First-principles data

RuO4 adsorbed on a full inhibitor layer of hexanethiol (bound by HexSH → C6H13S* + ½ H2; 6.1 per nm²) on bare Cu(111) slab (1.48 nm² surface unit cell) was studied in rev-vdW-DF2//r2SCAN+rVV10 (remark: not checked against measurements; the adsorbed precursor has a lower state, perhaps behind a barrier), where its adsorption energy for molecular (undissociated) adsorption, negative if favourable equals -0.67 eV.
AlMe3 adsorbed on chlorinated α-Al2O3(0001), with 5.1 terminal Cl and 5.1 bridging OH per nm² (coverage 0.73 per nm², intact) was studied in r2SCAN+rVV10 (remark: at best metastable, as a reacted form is lower in r2SCAN+rVV10), where its net charge of the adsorbed species by Bader partitioning equals 0.06 e and its change in vacuum level on adsorption equals -0.18 eV.
Within HSE06 on r2SCAN geometries, an In atom (bonded to 6 O; 3.94 Å from the defect) at an O vacancy (charge 0; the missing O was bonded to 2 In and 1 Ga; nearest metals Ga at 1.6 Å, In at 1.8 Å, In at 2.4 Å, Ga at 3.3 Å and Zn at 3.4 Å) in a-InGaZnO$_4$ (cooling rate 3 K/ps) (remark: such values missed their lab check, which had only other elements; a learned potential made the glass) is found to have a ¹¹⁵In NMR quadrupolar coupling parameter C_Q of 156 MHz.
Within r2SCAN+rVV10, isopropanol adsorbed on bare Mo(110) (1.12 nm² cell) is found to have a nearest-neighbor distance from the molecule's O to surface Mo of 2.34 Å, a largest C-O bond stretch on adsorption of 4 % and a Bader charge of the adsorbate of -0.04 e.
A surface O atom (bonded to H and Si, and to Hf of the adsorbate; 0.2 Å below the adsorbate-free surface's top heavy atom) beside the adsorbed product of the step In-O-H* + HfCl4 → In-O-HfCl3* + HCl (earlier: InMe3 binds at O-H and loses Me as CH4, then H2O replaces the grafted group's Me with OH, releasing CH4 (twice)) on α-cristobalite SiO$_2$(101) slab with single (Q3) silanols at a coverage of 4.9 nm⁻² (surface coverage 0.61 nm⁻²) was studied in PBEsol ΔSCF on r2SCAN+rVV10 geometries (remark: its lab check passed, but had no case like this; the product may have lower forms), where its O 1s core-level binding energy (CLBE, from the surface's pre-adsorption vacuum level, aligned to one measured peak) equals 539.44 eV and its XPS chemical shift of O 1s from the substrate component equals 1.50 eV.
wurtzite ZnO doped with 50% Mg on the cation sites ((0001) film, +3% epitaxial strain, one Zn$_{24}$Mg$_{24}$O$_{48}$ SQS supercell, single-domain state) was studied in r2SCAN (remark: not checked against measurements), where its piezoelectric constant e$_{33}$ equals 2.39 C/m², its piezoelectric constant e$_{31}$ equals -0.57 C/m², its piezoelectric constant e$_{15}$ equals -0.30 C/m² and its piezoelectric stress constant e$_{31}$,f of a clamped thin film equals -3.24 C/m².
Within scalar-relativistic r2SCAN, a pair of neutral C and Os atoms in vacuum (unrestricted formalism, lowest electronic state obtained) (remark: spin-contaminated, so the true ground state's may differ) is found to have a number of excess majority-spin electrons at a distance of 0.7 Å of 0.00 and a number of excess majority-spin electrons at a distance of 0.8 Å of 0.00.
the N$_2$H$_4$ + O → NH$_2$NH + OH reaction with all species adsorbed on Ru(10-15) was studied in RPBE//rev-vdW-DF2 (remark: not checked against measurements), where its reaction energy for separately adsorbed reactants and products equals -0.07 eV.
the aqueous cleavage of the Ge-Ge bond of GeH3-GeH3 (a cluster model of germanium) by OH⁻ (3 more waters included explicitly, 1 mol dm⁻³ etchant, proceeds directly with no adduct) was studied in PBE0-D3(BJ)/SMD//B3LYP-D4 (remark: this method missed its lab check; ωB97M-V's barriers for Ge and SiGe are far above those from measured etch rates), where its largest free energy barrier at 25 °C measured from the reactants or any preceding minimum equals 101.4 kJ mol⁻¹ and its log10 of the Eyring rate constant per bond (s⁻¹) at 25 °C and 1 M etchant equals -5.0.
surface decomposition of CH$_3$O* to CH$_3$* + O* on the Si termination of TiSi$_2$(111) in the C54 phase was studied in harmonic transition-state theory on RPBE//rev-vdW-DF2 (remark: a lower minimum than the products' lies just after the saddle), where its log10 of the reverse rate coefficient in s⁻¹ per surface site at 300 °C, for unit coverages of the reacting species equals -6.4.
Within r2SCAN with HSE06 band edges, Li on the Hf site in HfO$_2$ (hafnium oxide) in Pca2$_1$ is found to have a no-phonon line energy for electron trapping by the defect in charge state -1 of 4.30 eV, a d$_{FC}$ (electron capture, initial charge state -1) of 3.89 eV, an average phonon energy ⟨ħω⟩ for electron trapping at a defect of charge -1 of 59 meV, a lower bound to the Huang-Rhys S factor for electron capture at a centre in charge state -1 of 66.3 and a classical electron capture barrier ΔE$_b$ (initial charge -1) of 0.01 eV.
Interstitial Si in 4H-silicon carbide (4H polytype, charge +4, atom: Si with 4 C at 1.82 to 1.83 Å and 6 Si at 2.39 to 2.40 Å, part of the defect) was studied in HSE06 ΔSCF on r2SCAN geometries (remark: such values missed their lab check; the frozen core may make Si's shifts 10 to 20% too large), where its Si 2p core-level shift with respect to the site-averaged pristine bulk value equals 3.66 eV.